DFT results

Formula	Symmetry	System	Functional	Remark	Result
gas-phase protolysis Ru(MeCp)2 + HCOOH → Ru(HCOO)(MeCp) + MeCpH	-	MeCpH: 1-methylcyclopentadiene	ωB97X-D3(BJ)	-	entropy change of the reaction at 298 K and 1 bar 46.1 J/(mol K); ΣZPE(products) − ΣZPE(reactants) -6.6 kJ mol⁻¹
α-cristobalite SiO2(101) with 4.9 single silanols per nm²	-	band of the bend of SeH bonded to Hf (mixed with the torsion of OH bonded to Si; one mode per cell) at the reacting site after the step O-HfCl3* + H2Se → O-HfCl2(SeH)* + HCl (earlier: HfCl4 binds at O-H and loses Cl as HCl), 1.6 nm² cell	HSE06-D3(BJ)	not checked against measurements; the product may have lower forms; less sure, as it couples to atoms that were held	IR band intensity per simulation cell (electric field along the surface normal) 0.9 km/mol
polar orthorhombic (Pca21) Hf0.5Zr0.5O2 with Mg on 6.25% of the cation sites and compensating vacancies on 3.12% of the O sites	-	(111) epitaxial film, biaxial strain of 0%, alloy modelled by one Hf15Zr15Mg2O62 SQS, spatially uniform switching where the spacer layers turn polar and the polar layers turn into spacers	DFT-PBEsol	the same calculation in r2SCAN+rVV10 missed its lab check; real films switch at far lower fields	intrinsic Ec from the steepest slope of the path (forward) 9.2 MV/cm; intrinsic coercive field from max. dE/dP along the path, backward switching 4.4 MV/cm
Mo(110) with no preadsorbed species	-	band of the Mo-O stretch of O bonded to C and three Mo (the higher in wavenumber of 2 such; one mode per cell) at the reacting site before the step OMe* + H* → MeOH (earlier: MeOH dissociates at a bond to H), simulation cell of 1.1 nm²	DFT-PBEsol	such values missed their lab check in r2SCAN+rVV10	wave number (harmonic) 392 1/cm
monoclinic ZrO2	P21/c	Cd on Zr's site, net spin 1 μB at charge +1 and 0 μB at charge 0	HISS	the same atoms are lower as another defect; the carrier changes its orbital on the way; such barriers missed their lab check, and real ones can be far lower	electron capture barrier from Marcus theory (initial charge state +1) 2.19 eV
hexagonal lanthanum oxide	-	Ge_{La}, charge 0, spin 1/2, about C3v symmetry, nucleus: La with 7 O at 2.35 to 2.67 Å, 3.48 Å from the atom with the most spin, mean of 3 alike	PBEsol on HSE06 geometries	this charge is never the stable one	spin density integrated over the atom's Voronoi cell 0.008 electrons
F-terminated m-HfO2(-111) (18.3 F nm⁻²)	-	ligand transfer F* + AlCl2(CH3) → Cl* + AlFCl(CH3), which hands Cl to a top Hf atom (originally bonded to 5 F and 3 O), cell area 1.31 nm²	HSE06-D3(BJ)//r2SCAN+rVV10	r2SCAN+rVV10 missed its lab check on barriers; a higher saddle may lie on the way; a lower path may exist; other bonds change too; the barrier may be largely the molecule's release from another site; the starting site has a lower form; the surface is metastable, as it has a lower form	reaction barrier with respect to the adsorbed reactant 1.58 eV; ETS − E_separated reactants 0.03 eV; Ea,rev (from an intermediate) 0.19 eV
the reaction CH3C(CH2)NCHCH* → CH2C(CH2)NCHCH* + H* on Ni/Si-terminated NiSi(010) (axes b < a < c)	-	-	harmonic transition-state theory on RPBE//rev-vdW-DF2	-	decadic logarithm of the forward rate coefficient in s⁻¹ at 200 °C 3.6; decadic logarithm of the forward rate coefficient in s⁻¹ at 300 °C 5.1; decadic logarithm of the forward rate coefficient in s⁻¹ at 400 °C 6.2; base-10 logarithm of the per-site reverse rate constant in s⁻¹ at 300 °C and unit coverages 5.8
4H-silicon carbide	-	complex formed by a C-on-Si antisite defect and a vanadium-on-Si substitution, 4H polytype, charge 0, spin 1/2, on the quasi-cubic site of Si and the quasi-cubic site of Si, about C1 symmetry, nucleus: V with 4 C at 1.96 to 1.99 Å, part of the defect and with the most spin	DD-PBE0 on HSE06 geometries	-	spin density integrated over the atom's Voronoi cell 0.982 electrons
bare (0001)-oriented titanium surface	-	C atom (in C5H7O; bonded to 2 C, and to 3 Ti of the surface) of reacted acetylacetone (enol) (split into C5H7O (on Ti), O (on Ti) and H (on Ti)), θ = 0.84 nm⁻²	PBEsol ΔSCF on r2SCAN+rVV10 geometries	its lab check passed, but had no case like this; other products may be lower	C 1s core-level binding energy relative to EF (calibrated against one experimental peak) 283.82 eV
the aqueous oxidation of the Ge-Ge bond of Ge(GeH3)3-GeH3 (a cluster model of germanium) by H2SO5	-	3 further explicit waters, etchant at 1 mol/L, its parts already together, one-step oxidation	PBE0-D3(BJ)/SMD//B3LYP-D4	this method missed its lab check; ωB97M-V's barriers for Ge and SiGe are far above those from measured etch rates	maximum Gibbs energy rise from the reactants or any minimum to a later transition state at 25 °C 124.6 kJ mol⁻¹; log10 of the Eyring rate constant per bond (s⁻¹) at 25 °C and 1 M preassociated etchant -9.0
diamond cubic Si	Fd-3m	Al on Si's site next to interstitial C, net spin 0 μB at charge +1 and 1 μB at charge 0, in a metastable form at charge 0	DFT-HSE06	it has rearranged away from the named sites; the same atoms are lower as another defect	trap level Et − Ev (+1/0) 0.58 eV; trap depth Ec − Et (+1/0) 0.57 eV
amorphous oxide of Ga and Zn in the atomic ratio 1:1	-	O atom (bonded to 2 Ga and 1 Zn; 2.69 Å from the defect) at interstitial H (charge +1; as a hydroxyl; nearest metals Zn at 2.2 Å, Ga at 2.3 Å, Zn at 2.4 Å, Zn at 2.6 Å and Ga at 2.6 Å)	HSE06 on r2SCAN geometries	such values missed their lab check; a learned potential made the glass	¹⁷O quadrupolar coupling constant C_Q 6.33 MHz
BH2 on ruthenium(0001) with a Me-amd precoverage of 3.1 per nm²	-	1.59 nm² cell, Me-amd: N,N'-dimethylacetamidinate	rev-vdW-DF2	this method missed its lab check on clean surfaces	formation energy relative to BH3(g) and H2(g) -2.04 eV
reaction HF* + O* → OH* + F* on Rh(100)	-	-	harmonic transition-state theory on rev-vdW-DF2	this method missed its lab check on barriers; a lower minimum lies just before the saddle; the saddle is mainly another motion than the bond's breaking	lg(kf/s⁻¹) at 200 °C, site-normalised, unit coverages 11.2; lg(kf/s⁻¹) at 300 °C, site-normalised, unit coverages 11.1; lg(kf/s⁻¹) at 400 °C, site-normalised, unit coverages 11.0
amorphous 2:3:1 indium-gallium-zinc oxide	-	O atom (bonded to 2 Ga and 1 Zn; 2.51 Å from the defect) at an O vacancy holding two H (charge 0; as two H on metals; the missing O was bonded to 1 In, 2 Ga and 1 Zn; nearest metals Ga at 2.0 Å, Ga at 2.2 Å, In at 2.3 Å, Zn at 2.8 Å and Ga at 3.4 Å)	LAK on r2SCAN geometries	such values missed their lab check; a learned potential made the glass	¹⁷O quadrupolar coupling constant C_Q 4.18 MHz
copper	No. 225	solute element Zn at the (111)-oriented free surface, Zn adsorbed against a close-packed step (type B, triangular microfacet), adatom spacing 7.6 Å along the step, unreconstructed vicinal (332) with 11.7 Å terraces	DFT-PBEsol	-	vertical position with respect to the bulk-terminated step edge (positive upward) -0.12 Å; lateral offset from the unrelaxed step edge toward the lower terrace 2.10 Å; d_min(Zn-Cu) 2.43 Å
HfZrO4	Pc	Al on Hf's site next to F on O's site, polar orthorhombic phase, Hf and Zr in alternate (001) planes, charge +1, spin 1/2, on the O site with 2 Hf and 1 Zr at a mean 2.11 Å, about C1 symmetry, nucleus: Hf with 7 O at 2.01 to 2.46 Å, 2.46 Å from the atom with the most spin	r2SCAN on HSE06 geometries	a lower, rearranged state exists; the isotropic part lacks core polarization	isotropic component of the ¹⁷⁷Hf hyperfine tensor -9.03 MHz; dipolar ¹⁷⁷Hf hyperfine coupling constant T (A∥ = a_iso + 2T) -0.68 MHz
α-Al2O3	R-3c	Cu on Al's site, net spin 1 μB at charge +1 and 2 μB at charge 0	DD-r2SCAN + one-dimensional multiphonon theory with HSE06 coupling	other routes probably dominate; such values missed their lab check badly, and real capture can be far faster	hole-capture cross section of the 0 charge state at 300 K, direct multiphonon process 2e-18 cm²
wurtzite zinc oxide	-	Ag_{Zn}, q = -1, defect density 1×10²⁰ cm⁻³, without phonon-carrier scattering, orientational average	PBEsol (partly with r2SCAN force constants) + T-matrix and Boltzmann transport	the same calculation in r2SCAN missed its lab check on dopants that give free carriers; the defect's scattering is probably a little low; rough, as an atom is too loosely held to be harmonic	200 K lattice thermal conductivity 33.9 W m-1 K-1; 400 K lattice thermal conductivity 19.7 W m-1 K-1; 600 K lattice thermal conductivity 13.5 W m-1 K-1
(0001) surface of β-Si3N4 with 6.0 F/nm² and 6.0 NH/nm²	-	surface F atom (bonded to Si, and to Hf of the adsorbate; level with the adsorbate-free surface's top heavy atom) beside intact adsorbed Hf(OMe)4, θ = 0.67 nm⁻²	r2SCAN ΔSCF on r2SCAN+rVV10 geometries	its lab check passed, but had no case like this; at best metastable, as a reacted form is lower	BE(F 1s) relative to E_vac of the surface prior to adsorption (single-line experimental calibration) 692.36 eV
β-gallium oxide	-	Ir_{Ga}, at the Ga site with 6 O neighbors (average distance 2.00 Å), spin moment 1 μB in the +1 charge state and 0 μB in the 0 charge state	DD-r2SCAN	the host also self-traps holes; such values missed their lab check	emission bandwidth at 0 K for hole capture by a center of charge 0 0.53 eV
the aqueous oxidation of the In-As bond of In(OH)2(H2O)-AsH2 (a cluster model of InAs) by H2O2	-	no further explicit waters, etchant at 1 mol/L, multistep oxidation	ωB97M-V/SMD//B3LYP-D4	this method missed its lab check; includes the metal's uptake of water; the metal may hold too few waters	G(product complex) − G(separated reactants) at 25 °C -258.6 kJ mol⁻¹
bilayer of a-HfO2 on top of a-SiO2	-	O atom (bonded to 1 H at 0.97 Å and 3 Hf at 2.18 to 2.33 Å; bonded to the added H; 3.2 Å into the amorphous HfO2 from the interface) at interstitial H (charge +1; 4.0 Å into the amorphous HfO2 from the interface) in a stack	HSE06 ΔSCF	atoms' shifts narrowly missed their lab check; one small model of the interface; includes a wider rearrangement of the stack	O 1s core-level shift (CLS) referenced to the same atom in the defect-free cell 2.34 eV